Ta2SiC (Imm2), on the lattice of W2SiC by r²SCAN (remark: without LO-TO splitting) -> top zone-centre optical mode 598 cm^-1
CsNaS (P4/nmm) by HSE06+BSE -> index of refraction at 589 nm (excitons included) 2.258
ordered AlP0.5As0.5 (P3m1), +1.5% uniaxial strain along [0001] by LDA -> computed direct band gap 1.993 eV
CdMg2Se2Te (Cmc21) by HSE06 -> computed band gap 2.78 eV
In3Ga4Sb7 (R3m) by PBEsol -> G_VRH 24.23 GPa, VRH Young's modulus 61.96 GPa, stiffness matrix element C11 81.04 GPa, stiffness matrix element C12 30.61 GPa, stiffness matrix element C13 26.47 GPa, stiffness matrix element C33 90.67 GPa
LaCoAl5 (P4/mmm), at 4.5 GPa by r²SCAN -> average volume per atom 17.6 Å³/atom
Fr3At2IBr3Cl3 (Cm) by HSEsol -> computed band gap 2.85 eV
Cs2Na2PoTe (Imma) by B1WC (remark: doubtful: it includes the strain energy of another functional's geometry) -> E_mix (ref. CsNaPo and CsNaTe, both P4/nmm) 1.350 meV/atom